Crystal  Symmetry  Case  Theory  Result
hexagonal LiMo3Se3 (lithium molybdenum selenide)  P63/m  -  DFT-r2SCAN  D_calc 5.65 g/cm^3; E_coh 4.42 eV/atom
hexagonal Tl2Cd2Te3  P63/mmc  -  DFT-r2SCAN  atomic volume 37.1 Å3/atom
trigonal Sr2NdFe3O9  P-3c1  -  r²SCAN+U  formation energy from the elements -2.43 eV/atom
monoclinic MnTiBr5  C2/m  -  r²SCAN+U+rVV10  formation energy from the elements -1.35 eV/atom
monoclinic K2HfSe3  C2/c  -  DFT-PBE  computed min. direct gap 1.65 eV
BaSrZrTiN4  P4mm  -  AFQMC on the volume (against r²SCAN)  relative AFQMC correction to the equilibrium volume -0.5 %
CaNi5Si3  Cmcm  compare: mixture  LDA against the same mixture  LDA energy relative to the mixture of competing phases -3 meV atom⁻¹
orthorhombic Sc3V2F15  Pmm2  -  r²SCAN+U  formation energy from the elements -3.83 eV/atom